Within HSE06 ΔSCF on r²SCAN geometries, a S-on-As substitution neighboring a Zn-on-Ga substitution (SAs–ZnGa) in zincblende GaAs in No. 216 (charge 0, atom: As with 1 Zn at 2.43 Å and 3 Ga at 2.43 to 2.44 Å, 2.4 Å from the defect) (remark: such values missed their lab check; one k-point can split like atoms by about 0.3 eV) is found to have a core-level As 3d binding-energy shift (relative to the perfect crystal) of -0.28 eV.